Simulation summary

| crystal | space group | case | method | DC dielectric constant specified in the AMSET settings | effective PO phonon energy ħω_PO [meV] |
|---|---|---|---|---|---|
| ordered GeAs<sub>0.5</sub>P<sub>1.5</sub> | #62 | temperature: 300, bands: hse06, carriers: holes, doping: 19 | phonons at Γ and the response to a field (r²SCAN) | 9.5 | 35 |
| phenacite (beryllium silicate) | - | temperature: 300, bands: hse06, carriers: holes, doping: 19 | phonons at Γ and the response to a field (r²SCAN) | 5.9 | 111 |
| NaScS<sub>2</sub> | #141 | temperature: 300, bands: hse06, carriers: holes, doping: 19 | phonons at Γ and the response to a field (r²SCAN) | 27.1 | 41 |
| CuBe<sub>2</sub>BS<sub>4</sub> | #7 | temperature: 300, bands: hse06, carriers: holes, doping: 19 | phonons at Γ and the response to a field (r²SCAN) | 7.8 | 74 |
| LuAgCd2Te4 | I-42m | temperature: 300, bands: hse06, carriers: electrons, doping: 19 | phonons at Γ and the response to a field (r²SCAN+rVV10) | 9.6 | 17 |
| NaHSe | R3m | temperature: 300, carriers: holes, doping: 19 | phonons at Γ and the response to a field (r²SCAN+rVV10) | 7.4 | 23 |
| Ga<sub>4</sub>As<sub>3</sub>SCl | #31 | temperature: 300, bands: hse06, carriers: electrons, doping: 19 | phonons at Γ and the response to a field (r²SCAN+rVV10) | 10.0 | 26 |
| ThH₂I₂ | P-3m1, #164 | temperature: 300, carriers: holes, doping: 19 | phonons at Γ and the response to a field (r²SCAN+D4) | 10.7 | 27 |